DFT results

According to r2SCAN+U, K1 O6 U2 (P212121, #19) has a total magnetic moment per atom of 0.00 μ_B/atom.
At the r2SCAN+rVV10 level, MgPuO2(OH)4·2H2O (P-1, #2) shows a theoretical band gap Eg of 1.74 eV.
According to r2SCAN+rVV10, Te6ICl2 (Cm) has a V/N of 33.6 Å^3/atom.
According to r2SCAN+U, F6 Fe1 Li1 Rb2 (P-3m1, #164) has a theoretical density of 3.78 g/cm^3 and an energy relative to the most stable decomposition products of 37 meV per atom.